DFT results

Formula & Space group & System & Functional & Remark & Binding energy of the complex (positive if association is favoured) [eV] \\
\hline
Cu (copper) & Fm-3m & Ru-P pair (Ru on Cu's site and P on Cu's site), 3.63 Å pair in a 108-site cell, parent sites 3.57 Å apart, 4 host atoms common to both first shells & r2SCAN & this method missed its lab check on indium's pairs in Cu and Ag & -0.099 \\